{"compound": "A15 SnTa3", "system": "(001) in-plane biaxial strain of -1.2%", "method": "GGA-PBE", "near-Fermi-level density of states (DOS, window half-width ≈ 0.2 eV) [states/eV per atom]": 1.126, "energy relative to the unstrained structure [meV per atom]": 5.358, "mean in-plane normal stress in the tension-positive convention [GPa]": -4.126}